Simulation summary

bare α-Al2O3(0001), O atom (bonded to C, and to Al of the surface; accepting an H bond from O) of intact adsorbed hexafluoroacetylacetone (enol), coverage 0.73 per nm² | PBEsol ΔSCF on r²SCAN+rVV10 geometries (remark: not checked against measurements; at best metastable, as a reacted form is lower; a bond of the surface opens) | core-level O 1s binding-energy shift (relative to O bonded to C in gaseous Hhfac): -1.48 eV
the gas-phase reaction CoCl3 → CoCl2 + Cl | a collision-limit estimate on r²SCAN-D4//PBE0-D3(BJ) (remark: not checked against measurements) | upper-bound log10 k(p→∞) at 200 °C, with k in s⁻¹: -11.2 | upper-bound log10 k(p→∞) at 300 °C, with k in s⁻¹: -6.5 | upper-bound log10 k(p→∞) at 400 °C, with k in s⁻¹: -3.2